Computed values

| formula | symmetry | case | theory | remark | result |
|---|---|---|---|---|---|
| La_i in amorphous Zn₂SiO₄ | - | charge +3, Fermi level at mid-gap, mean over cells' lowest sites | r2SCAN | not checked against measurements; a learned potential made the glass | solution energy (against bulk La) -6.86 eV; solution energy (against a free La atom) -10.79 eV |
| hexagonal La₂O₃ | P-3m1, No. 164 | N_O, net spin 0 μB at charge +1 and 1 μB at charge 0, in a metastable form at charge 0 | HISS | one charge is never the lowest (negative U) | mass-weighted displacement ΔQ between the charge states (+1/0) 4.35 amu^½ Å; largest displacement of an atom between the charge states (+1/0) 0.39 Å |
| indium dangling bond with two P neighbours and one O neighbour plus an added Cl atom, near an Al₂O₃/InP(001) (In-terminated) interface | - | 0.4 Å into the InP from interface 1, the upper cation-terminated (001) face of InP against Al2O3 | HSE06 | one site in one model; the site was built around H, so may be tight; a lower structure may be missing; the passivant also bonds to other atoms; not checked against measurements | binding energy (positive if bound) relative to a free Cl atom (charge 0 before and after) 3.91 eV; binding energy (positive if bound) relative to a free Cl atom (Fermi level at the CBM of InP) 3.91 eV |
| monoclinic HfO2 | P21/c | Cd on Hf's site, charge -1, spin 1/2, about C1 symmetry, nucleus: O with 3 Hf at 2.13 to 2.20 Å and 1 Cd at 2.35 Å, 2.67 Å from the atom with the most spin | r2SCAN on HSE06 geometries | this charge is never the stable one; in a test radical the isotropic part was over 25% off the all-electron value | isotropic ¹⁷O hyperfine coupling a -5.05 MHz; axial ¹⁷O hyperfine coupling b (A∥ = a + 2b) -5.87 MHz |
| aqueous HF + SiF₃(Ge(SiH₃)₃) reaction that gives SiF₄ + GeH(SiH₃)₃ | - | undissociated molecules at 1 mol/L in pure water, no explicit solvent | DLPNO-CCSD(T)/CBS//B3LYP-D4 plus ωB97M-V/SMD solvation | checked against only a few measurements; the continuum hydrates HF too weakly | Gibbs energy of reaction at 25 °C -109.4 kJ/mol |
| zinc-blende InP | F-43m | N on P's site next to a vacancy of P, in its lowest form at each charge | HSE06 | - | lowest principal value of the elastic dipole (positive if it expands the crystal) (charge -1, Fermi level at the valence band top) -25.1 eV; middle principal value of the elastic dipole (positive if it expands the crystal) (charge -1, Fermi level at the valence band top) -24.1 eV; highest principal value of the elastic dipole (positive if it expands the crystal) (charge -1, Fermi level at the valence band top) -12.9 eV |
| Ge(SiH₃)F₂-SiH₃ + HO₂⁻ reaction in aqueous solution (Ge–Si bond oxidation, SiGe cluster model) | - | 3 further explicit waters, etchant at 1 mol/L, multistep oxidation | ωB97M-V/SMD//B3LYP-D4 | this method missed its lab check; rough, as its top isn't a saddle; ωB97M-V's barriers for Ge and SiGe are far above those from measured etch rates | gas-phase electronic part of the Gibbs energy barrier at 25 °C 76.4 kJ/mol; continuum solvation part of the Gibbs energy barrier at 25 °C -6.0 kJ/mol; zero-point part of the Gibbs energy barrier at 25 °C -10.8 kJ/mol; thermal enthalpy part of the Gibbs energy barrier at 25 °C 3.5 kJ/mol; entropic (-TΔS) part of the Gibbs energy barrier at 25 °C -8.8 kJ/mol |
| orthorhombic Sb₂Se₃ | Pnma, No. 62 | Mg_Sb, on the 4c site with 6 Se neighbours at a mean 2.95 Å | HSE06 | - | distance from the Mg atom to its nearest neighbour, Se (charge +1) 2.58 Å; displacement of the Mg atom from the lattice site (charge +1) 0.74 Å; distance from the Mg atom to its nearest neighbour, Se (charge -1) 2.63 Å; displacement of the Mg atom from the lattice site (charge -1) 0.25 Å |